Simulation summary

monoclinic chromium tin fluoride CrSn2F6 (C2/c) by r2SCAN+U+rVV10 -> effective density of valence states at 300 K 9.6e+20 per cm³, distance to the next valence band of its spin 0.00 eV, distance to the valence top of the other spin 1.67 eV